First-principles data

Na7CuTa4Sb4O24 (P-4), (001) surface
functional: r²SCAN
surface energy per unit area: 1.1 J/m2